## Rh/C/Rh sandwich with fcc (001) leads and an C coverage of 6.9 atoms/nm², listed from the bottom up, close-packed rows parallel
DFT (r2SCAN) results
remark: an idealized interface
Q_Bader/A of the C: -4.0 e/nm²

## the CsCl-type RuAl(110) / 7.9 C atoms per nm² / CsCl-type RuAl(110) junction, listed from the bottom up, close-packed rows parallel
DFT (r2SCAN) results
remark: an idealized interface; a lower structure may exist
Q_Bader/A of the C: -6.1 e/nm²